Simulation summary

We ran hybrid DFT (HSE06) on CdMgO6Sn2 in Pm and found that its mixing energy relative to CdSnO3 and MgSnO3 in the P21/m structure is 18.71 meV atom⁻¹.